DFT results

optB88-vdW//r2SCAN+rVV10 predicts that H2O adsorbed on a full inhibitor layer of bis(dimethylamino)dimethylsilane (bound by SiMe2(NMe2)2 → SiC4H12N* + C2H6N*; 1.3 per nm²) on clean (001) surface of C54-TiSi$_{2}$ (1.57 nm² cell) (remark: r2SCAN+rVV10 missed its lab check on layers' densities and losses; the slab has a lower form) has a molecular adsorption energy (negative if bound) of -0.71 eV.

HSE06-D3(BJ)//r2SCAN+rVV10 predicts that the reaction Mo(MeCp)(CO)2(NO) → Mo(MeCp)(CO)(NO)* + CO (Mo(MeCp)(CO)2(NO) = dicarbonyl(methylcyclopentadienyl)(nitrosyl)molybdenum) at a full inhibitor layer of bis(dimethylamino)dimethylsilane (bound by SiMe2(NMe2)2 + H* → SiC4H12N* + C2H7N; 2.1 per nm²) on amorphous SiO2 with 4.1 OH per nm² (1.45 nm² cell) (remark: not checked against measurements; an unconfirmed saddle; one patch of a glass that a learned potential made; the slab has a lower form) has a transition-state energy (relative to the separated reactants) of 1.57 eV, an activation barrier (from the adsorbed state) of 2.39 eV and a shift of the transition-state energy by the inhibitor (inhibited less uninhibited surface, each at its best site) of 0.78 eV.

rev-vdW-DF2//r2SCAN+rVV10 gives the reaction Hf(MeCp)2Me2 → C14H19Hf* + H* (by C-H scission; Hf(MeCp)2Me2 = dimethylbis(methylcyclopentadienyl)hafnium) at a full inhibitor layer of butanethiol (bound by BuSH → C4H9S* + ½ H2; 5.7 per nm²), less one molecule per cell, on bare Ru(0001) slab (1.57 nm² cell) (remark: not checked against measurements) a transition-state energy (relative to the separated reactants) of 1.65 eV, an activation barrier (from the adsorbed state) of 2.28 eV, a shift of the transition-state energy by the inhibitor (inhibited less uninhibited surface, each at its best site) of 3.75 eV and a reaction energy (from the separated reactants to the adsorbed products) of 0.86 eV.

transition-state theory on rev-vdW-DF2//r2SCAN+rVV10 predicts that the reaction O-[C6H12BO2]* + Hf(NMe2)4 → O-Hf(NMe2)3* + [C6H12BO2]NMe2 (Hf(NMe2)4 = tetrakis(dimethylamido)hafnium) at a full inhibitor layer of pinacolborane (bound by HBpin + H* → BC6H12O2* + H2; 3.3 per nm²), less one molecule per cell, on non-crystalline HfO$_{2}$ with 6.7 surface OH groups per square nanometer (1.19 nm² cell, gas at 10 Pa) (remark: not checked against measurements; from a constrained structure, not a true saddle; one patch of a glass that a learned potential made; the true top may be higher; with estimated vibrations) has a Arrhenius activation energy of the reaction from the adsorbed state (250 °C) of 1.79 eV, a log10 of the rate constant of the reaction from the adsorbed state in s⁻¹ (250 °C) of -9.8, a log10 of the reverse rate constant in s⁻¹ (250 °C) of 9.8 and a log10 of the reaction probability per collision (250 °C) of -22.0.

r2SCAN+rVV10 predicts that HfCl4 adsorbed on a full inhibitor layer of (tert-butyl)(dimethylamino)dimethylsilane (bound by SiMe2(tBu)(NMe2) → SiC8H20N* + ½ H2; 2.0 per nm²) on bare W(110) slab (1.48 nm² cell) (remark: not checked against measurements; it binds more strongly between the inhibitors) has a molecular adsorption energy (negative if bound) of -0.48 eV.

transition-state theory on rev-vdW-DF2//r2SCAN+rVV10 gives the reaction [C4H11O3Si]H* + HfCp(NMe2)3 → [C4H11O3Si]Hf(C5H5)(NMe2)2* + HNMe2 (HfCp(NMe2)3 = (cyclopentadienyl)tris(dimethylamido)hafnium) at a full inhibitor layer of butyltrihydroxysilane (bound by Si(nBu)(OH)3 → SiC4H11O3* + ½ H2; 5.4 per nm²), less one molecule per cell, on bare Cu(111) slab (1.48 nm² cell, gas at 10 Pa) (remark: not checked against measurements; from a constrained structure, not a true saddle; the final products' energy is unknown; the reference layer relaxed to a lower form; with estimated vibrations) a log10 of the net rate per site in s⁻¹, ignoring competing reactions (150 °C) of -29.8, a log10 of the net rate per site in s⁻¹, ignoring competing reactions (250 °C) of -24.6 and a log10 of the net rate per site in s⁻¹, ignoring competing reactions (350 °C) of -21.1.

transition-state theory on r2SCAN+rVV10 gives the reaction MoCl5 → MoCl4* + Cl* at a full inhibitor layer of acetylacetone (enol) (bound by Hacac + OH* → C5H7O2* + H2O; 2.5 per nm²), less one molecule per cell, on Ru(0001) surface covered by disordered RuO$_{2}$ with 3.8 OH/nm² (Ru native-oxide model) (1.57 nm² cell, gas at 10 Pa) (remark: not checked against measurements; a structure isn't fully relaxed; its electronic state is in doubt; one patch of a glass that a learned potential made; the product can fall back, so it assumes a further step that takes 1 s; with estimated vibrations) a log10 of the net rate per site in s⁻¹, ignoring competing reactions (250 °C) of 2.4, a log10 of the net rate per site in s⁻¹, ignoring competing reactions (400 °C) of 2.0 and a log10 of the net rate per site in s⁻¹, ignoring competing reactions (550 °C) of -0.2.

transition-state theory on ωB97M-V//r2SCAN+rVV10 gives the reaction Ru(C5H5)Et(CO)2* + H2 → RuH(C5H5)(CO)2* + C2H6 on amorphous Si3N4 with 4.3 NH2 and 4.3 NH per nm², carrying the product of RuCpEt(CO)2 → RuC9H10O2* (with new covalent bonds) (1.16 nm² cell, gas at 10 Pa) (remark: not checked against measurements; a higher saddle may lie on the way; an approximate top, which may be no true saddle; its edge-sharing tetrahedra may be unusually reactive; one patch of a glass that a learned potential made; the adsorbed and transition states count from slightly different forms of the surface; the reference surface relaxed to a lower form; the slab has a lower form; with estimated vibrations) a log10 of the rate constant of the reaction from the adsorbed state in s⁻¹ (250 °C) of -9.1.

rev-vdW-DF2//r2SCAN+rVV10 gives H2O adsorbed on a full inhibitor layer of pyridine (bound by pyridine → C5H4N* + H*; 2.0 per nm²) on amorphous MoO$_{3}$, OH coverage 4.1 nm⁻² (native MoOx model) (1.46 nm² cell) (remark: r2SCAN+rVV10 missed its lab check on layers' densities and losses; a structure isn't fully relaxed; its electronic state is in doubt; one patch of a glass that a learned potential made) a molecular adsorption energy (negative if bound) of -0.48 eV.

transition-state theory on HSE06-D3(BJ)//r2SCAN+rVV10 gives the reaction O-H* + MoCl5 → O-MoCl4* + HCl at a full inhibitor layer of octylphosphonic acid (bound by OctPO3H2 → OctPO3H2*; 4.5 per nm²), less one molecule per cell, on non-crystalline Al$_{2}$O$_{3}$ with 7.2 surface OH groups per square nanometer (1.11 nm² cell, gas at 10 Pa) (remark: not checked against measurements; a product has no bond to the surface, and might desorb; a surface atom is drawn up, over an unknown barrier; from a constrained structure, not a true saddle; one patch of a glass that a learned potential made; the reference layer relaxed to a lower form; the slab has a lower form; the true top may be higher; with estimated vibrations) a log10 of the net rate per site in s⁻¹, ignoring competing reactions (250 °C) of -6.0, a log10 of the net rate per site in s⁻¹, ignoring competing reactions (400 °C) of -5.2 and a log10 of the net rate per site in s⁻¹, ignoring competing reactions (550 °C) of -4.6.

optB88-vdW//r2SCAN+rVV10 predicts that an inhibitor layer of (dimethylamino)trimethylsilane (bound by SiMe3(NMe2) + H* → SiC3H9* + C2H7N) on OH/H-terminated Si$_{0.5}$Ge$_{0.5}$(100) (Si-OH and Ge-H on every dimer, alternating from side to side along the row) (1.22 nm² cell) (remark: r2SCAN+rVV10 missed its lab check on layers' densities and losses) has a reaction energy per added molecule (from 0 to 0.8 per nm²) of -1.10 eV.

optB88-vdW//r2SCAN+rVV10 predicts that the reaction [C6H5N]H* + AlCl3 → [C6H5N]AlCl2* + HCl at a full inhibitor layer of aniline (bound by aniline → C6H6N* + ½ H2; 2.6 per nm²) on bare Mo(110) slab (1.54 nm² cell) (remark: not checked against measurements; from a constrained structure, not a true saddle; the products lie above the transition state) has a transition-state energy (relative to the separated reactants) of 0.25 eV.